{"compound": "V", "space_group": "Im-3m", "experiment": "C44 42.6 GPa (cubic, single crystal, 293 K), Poisson's ratio 0.365 (isotropic), longitudinal speed of sound 6000 m/s (bcc), transverse speed of sound 2774 m/s (293 K), Debye temperature 399 K", "method": "DFT (LDA)", "elastic stiffness coefficient c44 [GPa]": 9.47, "isotropic Poisson ratio (VRH)": 0.441, "longitudinal acoustic velocity (polycrystalline average) [km/s]": 6.014, "shear sound speed (polycrystalline) [km/s]": 1.948, "Θ_D (elastic) [K]": 284.3}
{"compound": "AgIn₂Sn₂", "space_group": "No. 139", "method": "PET-OMAD-S (machine-learned potential)", "elastic stiffness coefficient c44 [GPa]": 13.55}
{"compound": "Pb₂GeSe₃", "space_group": "No. 164", "method": "DFT-PBE", "elastic stiffness coefficient c44 [GPa]": 46.46, "isotropic Poisson ratio (VRH)": 0.234, "longitudinal acoustic velocity (polycrystalline average) [km/s]": 3.590, "shear sound speed (polycrystalline) [km/s]": 2.114, "Θ_D (elastic) [K]": 230.5}
{"compound": "Mg₃CuZn₂O₆", "space_group": "No. 156", "method": "MACE-MPA-0 (machine-learned potential)", "elastic stiffness coefficient c44 [GPa]": 36.25}
{"compound": "Li₆GeWS₈", "space_group": "No. 111", "method": "DFT-PBE", "elastic stiffness coefficient c44 [GPa]": 1.63}
{"compound": "Cu₄Sc₃GaO₈", "space_group": "No. 164", "method": "MACE-MPA-0 (machine-learned potential)", "elastic stiffness coefficient c44 [GPa]": 22.31}
{"compound": "MoRuN₂", "space_group": "No. 194", "method": "PET-OMat-S (machine-learned potential)", "elastic stiffness coefficient c44 [GPa]": 77.96}
{"compound": "Zn₃STe₂", "space_group": "No. 156", "method": "Stillinger-Weber (force field)", "elastic stiffness coefficient c44 [GPa]": 25.58, "isotropic Poisson ratio (VRH)": 0.329, "longitudinal acoustic velocity (polycrystalline average) [km/s]": 4.890, "shear sound speed (polycrystalline) [km/s]": 2.468, "Θ_D (elastic) [K]": 279.9}